Computed values

| Formula | Symmetry | System | Functional | Remark | ΔE_sub [eV] |
|---|---|---|---|---|---|
| La₂PtAl₃ | R3̄m, No. 166 | Sn_Al, 1 out of 12 | r²SCAN | - | -0.03 |
| Sr2ZnGa3Al4 | P-4m2 | Cd substituting for Ga (4-fold site), 1 in 12 | TM | doubtful: it includes the strain energy of another functional's geometry | 0.58 |
| LaPt₄Pd | P6̄m2, No. 187 | Li_Pd, 1 out of 6 | SG4 | doubtful: it includes the strain energy of another functional's geometry | -0.23 |
| Ag₇In₂Ga₂Sn | Cmmm, No. 65 | Pt_Ag (next to 8 Ag and 4 Sn), 1 out of 14 | HSE06 | - | -0.52 |
| Mg₂InSbN₄ | Pmn2₁, No. 31 | As_Sb, 1 out of 4 | r2SCAN+D3(BJ) | - | -0.53 |
| LiNbO3-type ZnGeO3 | R3c | Cd substituting for Zn, 1 in 8 | HSE06 | - | 1.30 |
| MgZr₂In | P4/mmm, No. 123 | Zn_Mg, 1 out of 8 | HSE06 | doubtful: it includes the strain energy of another functional's geometry | -0.35 |
| Zr₈Al₄CN₃ | P3̄m1, No. 164 | Si_Al (site 2 of 2), 1 out of 12 | PBEsol | - | -0.35 |
| Zr3S2Te4 | P3m1 | Bi substituting for Zr (site 2 of 3), 1 in 12 | rVV10 | - | 3.13 |
| Cu₂ZnSiSe₂Te₂ | C2, No. 5 | Sb_Si, 1 out of 4 | LDA | doubtful: it includes the strain energy of another functional's geometry | 1.06 |
| MgCdSi2P4 | I-4 | B substituting for Si (site 1 of 2), 1 in 8 | HSE06 | doubtful: it includes the strain energy of another functional's geometry | 2.08 |
| MgPb₃Sn₂Te₆ | P1̄, No. 2 | S_Te (next to 3 Pb and 3 Sn), 1 out of 18 | LDA | doubtful: it includes the strain energy of another functional's geometry | -0.34 |
| MgSc2Ru4Al | P4/mmm | Ge substituting for Al, 1 in 4 | PBEsol | - | -0.03 |
| In₂AlBP₄ | Amm2, No. 38 | Pb_Al, 1 out of 4 | HSE06 | doubtful: it includes the strain energy of another functional's geometry | 2.86 |
| Pt₇ZnSi₂ | I4/mmm, No. 139 | Ni_Pt (11-fold site), 1 out of 21 | PBEsol | doubtful: it relaxed to a cell whose proportions differ from the given one's by over 8% | 0.35 |
| Ti₃MoRu₂ | P4/mmm, No. 123 | Ag_Ru, 1 out of 8 | MS0 | doubtful: it includes the strain energy of another functional's geometry | 1.80 |
| Y₂Rh₃Ge | R3̄m, No. 166 | Ca_Y, 1 out of 8 | PBEsol | - | 0.73 |
| Cs₂K₂ZnSb₂ | R3̄m, No. 166 | As_Sb, 1 out of 8 | LDA | doubtful: it includes the strain energy of another functional's geometry | 0.04 |
| Ti₆VRh₅ | C2/m, No. 12 | Au_Rh (next to 4 Rh, 8 Ti and 2 V), 1 out of 15 | PBEsol | - | 1.31 |
| TaIr₃Al₂ | P4/mmm, No. 123 | Ga_Al, 1 out of 8 | HSE06 | doubtful: it includes the strain energy of another functional's geometry | 1.11 |
| Ti4MoC4N | R-3m | S substituting for N, 1 in 4 | PBEsol | - | 2.34 |
| Hg₅S₂Te₃ | I4̄m2, No. 119 | As_S, 1 out of 10 | MACE-MPA-0 (machine-learned potential) | - | 0.59 |
| Hf₄GeC₂Bi | P6̄m2, No. 187 | Si_Ge, 1 out of 4 | PBEsol | - | 0.18 |
| Rh₂CuAl₈ | C2/m, No. 12 | Ge_Al (13-fold site), 1 out of 24 | optB88-vdW | doubtful: it includes the strain energy of another functional's geometry | 0.64 |
| geikielite (magnesium metatitanate) | R3̄, No. 148 | Ag_Mg, 1 out of 8 | PBEsol | - | 6.55 |
| Rh₄Ge₃Si | Pm, No. 6 | As_Ge (site 3 of 3), 1 out of 12 | MACE-MPA-0 (machine-learned potential) | - | 0.23 |
| ditantalum silicide | I4/mcm, No. 140 | In_Si, 1 out of 8 | AM05 | doubtful: it includes the strain energy of another functional's geometry | 3.53 |
| Zr2TiMoC4 | R3m | P substituting for C (next to 3 Mo and 3 Zr), 1 in 16 | PET-OMAD-S (machine-learned potential) | doubtful: the cell, or its vacuum, may be too small for this result | -0.08 |
| Ba3Ru2BiO9 | P-3m1 | N substituting for O (next to 1 Ru), 1 in 18 | r²SCAN | - | 3.61 |
| CdZn3O4 | I-42m | Sb substituting for Cd, 1 in 4 | BEEF-vdW | doubtful: it includes the strain energy of another functional's geometry | 1.12 |
| Y₂Ru₃CoSi₄ | P4̄m2, No. 115 | Ir_Co, 1 out of 4 | PET-OMat-S (machine-learned potential) | - | -0.96 |
| BaPbHf₂O₆ | Amm2, No. 38 | Zr_Hf, 1 out of 6 | r²SCAN | doubtful | 0.26 |